crystal; case; functional; remark; segregation energy from its most stable site in bulk Ru (negative if bound) (most stable site) [eV]
Ti segregated to the Σ7 (213̄0)[0001] symmetric tilt GB in hexagonal close-packed Ru; 1.64 solute atoms per nm²; GGA-PBEsol; the same calculation in r2SCAN missed its lab check; -1.03